## CeNBr (P4/nmm)
r2SCAN+rVV10 results
minimum cerium–nitrogen bond distance d_min: 2.27 Å
minimum cerium–bromine bond distance d_min: 3.23 Å

## CoSeTe (P3m1)
r2SCAN+rVV10 results
minimum cobalt–selenium bond distance d_min: 2.37 Å
minimum cobalt–tellurium bond distance d_min: 2.53 Å

## K2LiPS4 (Fddd)
r2SCAN+rVV10 results
minimum phosphorus–sulfur bond distance d_min: 2.05 Å
minimum lithium–sulfur bond distance d_min: 2.35 Å
minimum potassium–sulfur bond distance d_min: 3.25 Å

## Ni3Sr2 (Cmce)
r²SCAN results
NN Ni–Ni separation: 2.44 Å
minimum strontium–nickel bond distance d_min: 3.01 Å

## AgAu7Bi2In2 (C2/m)
r²SCAN results
minimum gold–indium bond distance d_min: 2.71 Å
minimum gold–bismuth bond distance d_min: 2.86 Å
minimum silver–gold bond distance d_min: 2.93 Å
NN Au–Au separation: 2.93 Å

## Fe8MnSc3 (R3m)
r²SCAN results
NN Fe–Fe separation: 2.46 Å
minimum scandium–iron bond distance d_min: 2.83 Å
minimum manganese–iron bond distance d_min: 2.86 Å

## BaCa2Sr6 (C2/m)
r²SCAN results
NN Ca–Ca separation: 4.15 Å
NN Sr–Sr separation: 4.18 Å
minimum strontium–calcium bond distance d_min: 4.20 Å
minimum barium–strontium bond distance d_min: 4.23 Å

## Li2MgSnS4 (I-4)
r²SCAN results
minimum tin–sulfur bond distance d_min: 2.41 Å
minimum lithium–sulfur bond distance d_min: 2.43 Å
minimum magnesium–sulfur bond distance d_min: 2.45 Å

## C10H11Br2CuNO5S (P-1)
r2SCAN+rVV10 results
minimum hydrogen–oxygen bond distance d_min: 0.98 Å
minimum hydrogen–carbon bond distance d_min: 1.08 Å
minimum carbon–oxygen bond distance d_min: 1.29 Å
minimum nitrogen–carbon bond distance d_min: 1.29 Å
NN C–C separation: 1.37 Å
minimum oxygen–sulfur bond distance d_min: 1.44 Å

## K2NaPaSe4 (P2/m)
r2SCAN+rVV10 results
minimum protactinium–selenium bond distance d_min: 2.69 Å
minimum sodium–selenium bond distance d_min: 2.96 Å
minimum potassium–selenium bond distance d_min: 3.19 Å

## Co5Fe3 (P4/mmm)
r²SCAN results
NN Co–Co separation: 2.44 Å
minimum iron–cobalt bond distance d_min: 2.45 Å

## La5Sc4 (I4/mmm)
r²SCAN results
NN Sc–Sc separation: 3.21 Å
NN La–La separation: 3.52 Å

## CaCu3Zn2 (Cmcm)
r²SCAN results
NN Cu–Cu separation: 2.46 Å
minimum copper–zinc bond distance d_min: 2.46 Å
minimum calcium–copper bond distance d_min: 3.01 Å

## Br6I2Pu (C2/c)
r2SCAN+rVV10 results
minimum plutonium–bromine bond distance d_min: 2.64 Å
minimum iodine–bromine bond distance d_min: 2.70 Å

## Ag3Al4AuLa2 (P-4m2)
r²SCAN results
minimum silver–aluminum bond distance d_min: 2.58 Å
minimum gold–aluminum bond distance d_min: 2.62 Å
minimum lanthanum–silver bond distance d_min: 3.40 Å

## Zr6AsSe2 (Pnnm)
r²SCAN results
minimum zirconium–arsenic bond distance d_min: 2.73 Å
minimum zirconium–selenium bond distance d_min: 2.73 Å

## CHfTiZn (R3m)
r²SCAN results
minimum titanium–carbon bond distance d_min: 2.13 Å
minimum hafnium–carbon bond distance d_min: 2.25 Å
minimum titanium–zinc bond distance d_min: 2.83 Å

## Ca2Ir2Si (C2/c)
r²SCAN results
minimum iridium–silicon bond distance d_min: 2.39 Å
minimum calcium–iridium bond distance d_min: 2.99 Å

## Ag4GeMg5 (P4/mmm)
r²SCAN results
minimum magnesium–silver bond distance d_min: 2.86 Å
minimum magnesium–germanium bond distance d_min: 2.89 Å

## AgBaSr (C2/m)
r²SCAN results
NN Ag–Ag separation: 3.13 Å
minimum strontium–silver bond distance d_min: 3.34 Å
minimum barium–silver bond distance d_min: 3.44 Å

## MnPd15Zn4 (P4/mmm)
r²SCAN results
NN Pd–Pd separation: 2.73 Å
minimum palladium–zinc bond distance d_min: 2.73 Å
minimum manganese–palladium bond distance d_min: 2.74 Å

## NVW (P4/nmm)
r²SCAN results
minimum vanadium–nitrogen bond distance d_min: 2.06 Å
minimum tungsten–nitrogen bond distance d_min: 2.06 Å

## Cl6CoTl3 (Cmc21)
r2SCAN+U+rVV10 results
minimum cobalt–chlorine bond distance d_min: 2.25 Å
minimum thallium–chlorine bond distance d_min: 2.84 Å

## Ca2AgAu7 (P-4m2)
r²SCAN results
NN Au–Au separation: 2.67 Å
minimum silver–gold bond distance d_min: 2.82 Å
minimum calcium–gold bond distance d_min: 3.10 Å

## MgAu5 (C2/m)
r²SCAN results
NN Au–Au separation: 2.87 Å
minimum magnesium–gold bond distance d_min: 2.88 Å

## Ag2NSr5 (Fmmm)
r2SCAN+rVV10 results
minimum strontium–nitrogen bond distance d_min: 2.60 Å
NN Ag–Ag separation: 2.91 Å

## CO7Pr2Si (P-1)
r²SCAN results
minimum carbon–oxygen bond distance d_min: 1.28 Å
minimum silicon–oxygen bond distance d_min: 1.62 Å
minimum praseodymium–oxygen bond distance d_min: 2.42 Å

## CdSnSbAs (R3m)
r2SCAN+rVV10 results
minimum tin–arsenic bond distance d_min: 2.57 Å
minimum cadmium–arsenic bond distance d_min: 2.61 Å
minimum tin–antimony bond distance d_min: 2.87 Å

## Ca2Ir2InAl3 (Cm)
r²SCAN results
minimum iridium–aluminum bond distance d_min: 2.49 Å
minimum iridium–indium bond distance d_min: 2.72 Å
minimum calcium–iridium bond distance d_min: 2.87 Å

## Fe3Mn9Y (C2/m)
r²SCAN results
NN Fe–Fe separation: 2.39 Å
minimum manganese–iron bond distance d_min: 2.39 Å
NN Mn–Mn separation: 2.54 Å
minimum yttrium–manganese bond distance d_min: 3.14 Å

## Al2Rh3Ta (P4/mmm)
r²SCAN results
minimum rhodium–aluminum bond distance d_min: 2.55 Å
minimum tantalum–rhodium bond distance d_min: 2.80 Å

## α-titanium (P63/mmc)
r²SCAN results
NN Ti–Ti separation: 2.87 Å